Ru3Ni (No. 187) by SevenNet-0 (machine-learned potential) (remark: without LO-TO splitting) => highest zone-center phonon frequency 362 cm-1
BaAuSn (P-6m2) by DFT-r2SCAN (remark: doubtful: it relaxed to a cell whose proportions differ from the given one's by over 8%; without LO-TO splitting) => highest zone-center phonon frequency 137 cm-1
YAu2Ga2 (No. 129) by DFT-PBEsol (remark: without LO-TO splitting) => highest zone-center phonon frequency 245 cm-1
MgLa2HfO6 (No. 148) by SevenNet-l3i5 (machine-learned potential) (remark: without LO-TO splitting) => highest zone-center phonon frequency 684 cm-1
ScZrGa4 (Imm2) by PET-OMAD-S (machine-learned potential) (remark: without LO-TO splitting) => highest zone-center phonon frequency 238 cm-1
V5GaGe2 (No. 140) by DFT-PBEsol (remark: without LO-TO splitting) => highest zone-center phonon frequency 366 cm-1
ordered Sn0.5Ge1.5C (No. 156) by DFT-PBEsol (remark: without LO-TO splitting) => highest zone-center phonon frequency 644 cm-1
sodium tin bromide (NaSnBr3) (No. 36) by rVV10 (remark: without LO-TO splitting) => highest zone-center phonon frequency 181 cm-1
RuAgCu2 (No. 156) by DFT-r2SCAN (remark: doubtful; without LO-TO splitting) => highest zone-center phonon frequency 243 cm-1
Co3PdNi6 (No. 11) by DFT-r2SCAN (remark: without LO-TO splitting) => highest zone-center phonon frequency 288 cm-1
CdZn4S2Se3 (No. 44) by DFT-PBEsol (remark: without LO-TO splitting) => highest zone-center phonon frequency 308 cm-1
MgTi3O6 (No. 148) by SevenNet-l3i5 (machine-learned potential) (remark: without LO-TO splitting) => highest zone-center phonon frequency 472 cm-1
BaPdCuSb2 (P4/nmm) by DFT-PBEsol (remark: without LO-TO splitting) => highest zone-center phonon frequency 172 cm-1
BaIrGe (No. 198) by PET-MAD-S 1.6 (machine-learned potential) (remark: without LO-TO splitting) => highest zone-center phonon frequency 240 cm-1
Zr2FeSi2 (No. 12) by SevenNet-0 (machine-learned potential) (remark: without LO-TO splitting) => highest zone-center phonon frequency 410 cm-1
Ag2Sn3Se8 (No. 12) by DFT-PBEsol (remark: without LO-TO splitting) => highest zone-center phonon frequency 220 cm-1
WRu4Al3 (No. 139) by DFT-PBEsol (remark: without LO-TO splitting) => highest zone-center phonon frequency 374 cm-1
Zn3SSeTe (No. 44) by Stillinger-Weber (force field) (remark: without LO-TO splitting) => highest zone-center phonon frequency 426 cm-1
LaAg3In2 (No. 194) by PET-OMAD-S (machine-learned potential) (remark: without LO-TO splitting) => highest zone-center phonon frequency 139 cm-1
Ti6ZnAs2 (P-62m) by DFT-PBEsol (remark: without LO-TO splitting) => highest zone-center phonon frequency 331 cm-1
InGaBSb3 (No. 44) by DFT-PBEsol (remark: without LO-TO splitting) => highest zone-center phonon frequency 475 cm-1
NiAgCu5 (No. 160) by DFT-PBEsol (remark: without LO-TO splitting) => highest zone-center phonon frequency 269 cm-1
Y2PdSe (No. 166) by DFT-PBEsol (remark: without LO-TO splitting) => highest zone-center phonon frequency 184 cm-1
HfTi2Al4 (I4/mmm) by DFT-PBEsol (remark: without LO-TO splitting) => highest zone-center phonon frequency 415 cm-1
Pd2Ni2Zn3 (No. 166) by DFT-PBEsol (remark: without LO-TO splitting) => highest zone-center phonon frequency 233 cm-1
Pt6Ni5Al (No. 12) by DFT-PBEsol (remark: without LO-TO splitting) => highest zone-center phonon frequency 320 cm-1
RbLiHgF6 (No. 149) by DFT-PBEsol (remark: without LO-TO splitting) => highest zone-center phonon frequency 452 cm-1
BaMg5Pt2 (No. 71) by DFT-PBEsol (remark: without LO-TO splitting) => highest zone-center phonon frequency 332 cm-1
Ca3ZnAl3Sn2 (No. 189) by PET-OMat-S (machine-learned potential) (remark: without LO-TO splitting) => highest zone-center phonon frequency 239 cm-1
Ag3In2Sn2 (No. 12) by DFT-PBEsol (remark: without LO-TO splitting) => highest zone-center phonon frequency 154 cm-1
Hf2FeIn (No. 123) by MACE-MPA-0 (machine-learned potential) (remark: without LO-TO splitting) => highest zone-center phonon frequency 140 cm-1
VMo3Ga2C2 (No. 156) by DFT-PBEsol (remark: without LO-TO splitting) => highest zone-center phonon frequency 670 cm-1